Computed values

interface between VRh3 and GaN(10-10)
functional: r2SCAN with HSE06 band edges
remark: this method failed its lab check
electron barrier: 0.88 eV
hole barrier: 2.27 eV

PdTe2/GeSe monolayer contact
functional: r2SCAN+rVV10 with HSE06 band edges
remark: this method failed a lab check: a barrier's change between two contacts, against spectra
electron barrier: 1.279 eV
hole barrier: 0.591 eV

interface between V3Ge and AlGaN2(000-1)
functional: r2SCAN with HSE06 band edges
remark: this method failed its lab check
electron barrier: 1.72 eV
hole barrier: 2.47 eV

TaS3(10-1)/Ba2ZnSb2(010) stack
functional: r2SCAN+rVV10 with HSE06 band edges
remark: this method failed a lab check: a barrier's change between two metals on one substrate
electron barrier: 0.52 eV
hole barrier: 0.10 eV

Os(0001)/WSi2N4 monolayer contact
functional: r2SCAN+rVV10 with HSE06 band edges
remark: this method failed a lab check: a barrier's change between two contacts, against spectra
electron barrier: 1.616 eV
hole barrier: 1.078 eV

interface between Y5Ge3 and Ge(111)
functional: r2SCAN with HSE06 band edges
electron barrier: 0.52 eV
hole barrier: 0.13 eV

interface between NiGe and CdZnTe2(001)
functional: r2SCAN with HSE06 band edges
remark: this method failed a lab check: a barrier's change between two contacts on one III–V crystal; this method failed a lab check: a barrier's change between two nitrides or other such compounds on Si or Ge
electron barrier: 0.72 eV
hole barrier: 0.75 eV

interface between Pb and ZnO(000-1)
functional: r2SCAN with HSE06 band edges
remark: this method failed its lab check
electron barrier: 0.30 eV
hole barrier: 2.20 eV

TiSi(110)/Dy2O2Te(102) stack
functional: r2SCAN+rVV10 with HSE06 band edges
remark: this method failed a lab check: a barrier's change between two metals on one substrate; 4f levels left out
electron barrier: 0.80 eV
hole barrier: 0.86 eV

CaTiO3(100) covered by Ru(0001)
functional: r2SCAN+rVV10 with HSE06 band edges
electron barrier: 0.31 eV

interface between ZrCo2 and Si(110)
functional: r2SCAN with HSE06 band edges
remark: this method failed its lab check
electron barrier: 0.40 eV
hole barrier: 0.72 eV

Au(111)/WSi2N4 monolayer contact
functional: r2SCAN+rVV10 with HSE06 band edges
remark: this method failed a lab check: a barrier's change between two contacts, against spectra
electron barrier: 1.449 eV
hole barrier: 1.245 eV

Te_Si at the TiSi(001)/Si(111) interface, 1.95×10¹⁴ cm⁻²
functional: r²SCAN
remark: a lone dopant may differ; an idealized interface; this method failed its lab check
electron barrier: 0.08 eV
hole barrier: 0.69 eV

HgIn(10-14)/ZrSiO4(110) stack
functional: r2SCAN+rVV10 with HSE06 band edges
remark: this method failed a lab check: a barrier's change between two metals on one substrate
electron barrier: 1.55 eV
hole barrier: 4.94 eV

interface between Ni2B and GaAs(110)
functional: r2SCAN with HSE06 band edges
remark: this method failed its lab check
electron barrier: 0.51 eV
hole barrier: 0.71 eV

AuSn4(001)/BaTiSi3O9(0001) stack
functional: r2SCAN+rVV10 with HSE06 band edges
remark: this method failed a lab check: a barrier's change between two metals on one substrate
electron barrier: 1.32 eV
hole barrier: 3.75 eV

Ga0.8La0.2O0.91N0.39 deposited on GaN
functional: r2SCAN with hybrid band edges
remark: a learned potential made the glass; this method failed a lab check: barrier for electrons
electron barrier: 0.682 eV

Ga(001)/BaF2(111) stack
functional: r2SCAN+rVV10 with HSE06 band edges
remark: this method failed a lab check: a barrier's change between two metals on one substrate
electron barrier: 2.50 eV
hole barrier: 6.34 eV

Pd on c-BN(110)
functional: r2SCAN with HSE06 band edges
remark: this method failed its lab check
electron barrier: 3.09 eV
hole barrier: 2.69 eV

Au2Pb on AlN(000-1)
functional: r2SCAN with HSE06 band edges
remark: this method failed its lab check
electron barrier: 3.54 eV
hole barrier: 2.07 eV

Ca0.5Si0.5O1.29N0.14 deposited on 4H-SiC
functional: r2SCAN with hybrid band edges
remark: a learned potential made the glass; this method failed a lab check: barrier for electrons
electron barrier: 1.475 eV

interface between CuAl2 and AlAs(001)
functional: r2SCAN with HSE06 band edges
remark: this method failed its lab check
electron barrier: 0.88 eV
hole barrier: 1.11 eV

interface between TiCo2 and AlN(10-10)
functional: r2SCAN with HSE06 band edges
remark: this method failed its lab check
electron barrier: 2.86 eV
hole barrier: 2.75 eV

TaMoN(001)/MgTe2O5(110) stack
functional: r2SCAN+rVV10 with HSE06 band edges
remark: this method failed a lab check: a barrier's change between two metals on one substrate
electron barrier: 1.35 eV
hole barrier: 1.92 eV

Pnnm PtGe2(110) on Pm-3m SrTiO3(100)
functional: r2SCAN+rVV10 with HSE06 band edges
remark: this method failed a lab check: a barrier's change between two metals on one substrate
electron barrier: 0.34 eV
hole barrier: 2.99 eV

Zr(10-10)/h-BN monolayer contact
functional: r2SCAN+rVV10 with HSE06 band edges
electron barrier: 1.67 eV
hole barrier: 3.951 eV

LaPt5 on AlGaN2(000-1)
functional: r2SCAN with HSE06 band edges
remark: this method failed its lab check
electron barrier: 2.98 eV
hole barrier: 1.20 eV

PtSe2(0001)/rhombohedral MoS2(0001) stack
functional: r2SCAN+rVV10 with HSE06 band edges
remark: this method failed a lab check: a barrier's change between two metals on one substrate
electron barrier: 0.65 eV
hole barrier: 0.76 eV

interface between MoAl5 and 6H-SiC(000-1)
functional: r2SCAN with HSE06 band edges
remark: this method failed its lab check
electron barrier: 1.96 eV
hole barrier: 0.95 eV

Zr2Si on Si(001), with segregated La
functional: r2SCAN with HSE06 band edges
remark: this method failed its lab check
electron barrier: 0.37 eV
hole barrier: 0.75 eV

NbO on CdZnTe2(001)
functional: r2SCAN with HSE06 band edges
remark: this method failed its lab check
electron barrier: 0.97 eV
hole barrier: 0.51 eV

interface between NbNi3 and In2AsP(110)
functional: r2SCAN with HSE06 band edges
remark: this method failed its lab check
electron barrier: -0.11 eV
hole barrier: 0.86 eV